DFT results

ZrCu2 (I4/mmm) (wavelength: 633, thickness: 10) was studied in DFT (PBE), where its redness (a*) equals 0.00, its yellowness (b*) equals 9, its C*_ab equals 9, its solar absorptance α_s (flat surface) equals 44 %, its visible light transmittance of a 10 nm thick film equals 26 % and its hyperbolic window width ΔE equals 0.00 eV.